Simulation summary

C6H7N3OS (P-1, #2) / r2SCAN+rVV10 / EFG tensor eigenvalue Vzz for O: -13.6 ×10²¹ V/m² / asymmetry parameter η of the O EFG tensor: 0.58 / O quadrupolar coupling constant CQ (absolute value): 8.44 MHz / highest nuclear quadrupole resonance frequency of oxygen: 2.39 MHz / EFG tensor eigenvalue Vzz for S: 20.3 ×10²¹ V/m² / asymmetry parameter η of the S EFG tensor: 0.73
Na2MnN2 (Ibam, #72) / DFT (r2SCAN) / EFG tensor eigenvalue Vzz for Na: 1.85 ×10²¹ V/m² / asymmetry parameter η of the Na EFG tensor: 0.64 / Na quadrupolar coupling constant CQ (absolute value): 4.65 MHz / highest nuclear quadrupole resonance frequency of sodium: 2.48 MHz / EFG tensor eigenvalue Vzz for Mn: -1.59 ×10²¹ V/m² / asymmetry parameter η of the Mn EFG tensor: 0.62